{"compound": "one N2 molecule on free-standing pristine graphene", "method": "HSE06-D3(BJ) on r2SCAN+rVV10 geometries", "remark": "r2SCAN+rVV10 missed its lab check on the few such cases measured", "adsorption energy (in its physisorption well, negative if bound) [eV]": -0.122}
{"compound": "single NO molecule on unsupported monolayer h-BN with a naphthalene-shaped ten-atom nanopore whose 8 edge atoms are singly H-passivated", "system": "relaxed defect asymmetric between its two sides, one designated the upper", "method": "HSE06-D3(BJ) on r2SCAN+rVV10 geometries", "remark": "r2SCAN+rVV10 missed its lab check on the few such cases measured", "adsorption energy (in its physisorption well on the way out below, negative if bound) [eV]": -0.140, "adsorption energy (in its physisorption well on the upper side on the way in, negative if bound) [eV]": -0.119}